Simulation summary

When a surface Hf atom (bonded to 5 O and 2 F, and to F of the adsorbate; 1.5 Å below the adsorbate-free surface's top heavy atom) beside intact adsorbed MoF6 on fluorinated (001)-oriented m-HfO2 slab with 7.6 bridge-bonded F atoms per nm² (areal coverage of 0.95 per square nanometer) is calculated with HSE06 ΔSCF on r²SCAN+rVV10 geometries (remark: its lab check passed, but had no case like this; one of several forms of this termination; the surface is metastable, as it has a lower form; partly dissociated, with a bond stretched by over 18%; at best metastable, as a reacted form is lower; less sure for a transition metal in a compound), the binding energy offset of the hafnium 4f7/2 photoemission peak from the substrate's own peak is 0.74 eV.